DFT results

| Crystal | Case | Theory | Remark | Result |
|---|---|---|---|---|
| freestanding (111)-oriented ZrO$_{2}$ thin film 5 cation layers thick, cut from the ferroelectric orthorhombic Pca2_1 phase | polar c axis, optimized in-plane lattice constants, as-cut surface areas used, unpassivated | one-shot HSE06 on r2SCAN+rVV10 orbitals and geometries | not checked against measurements; the k-mesh can miss a band edge | E$_{ea}$ relative to the bulk conduction-band edge (positively polarised face) 1.80 eV; bulk-referenced electron affinity (negative polarization face) 3.36 eV |
| a free-standing (201) film of 8 cation layers cut from antipolar orthorhombic (Pbca) HfO2 | indexed on a 10.0 × 5.2 × 5.0 Å cell, bare | r2SCAN+rVV10 | not checked against measurements; the k-mesh can miss a band edge | electron affinity measured from the bulk E$_{C}$ to the mean of the two surface vacuum levels 1.63 eV |
| free-standing Hf$_{0.5}$Zr$_{0.5}$O$_{2}$ slab (parent phase: monoclinic P21/c, orientation: (111), cation layers: 8) | alternately stacked Hf and Zr planes, 2 F replacing one O at a coverage of 4 substitution(s) per 49 Å² cell on each face | r2SCAN+rVV10 | not checked against measurements; the k-mesh can miss a band edge | electron affinity (EA) from the bulk conduction band minimum, higher-vacuum-level face 5.61 eV; χ (bulk CBM, lower-E$_{vac}$ side) 5.59 eV |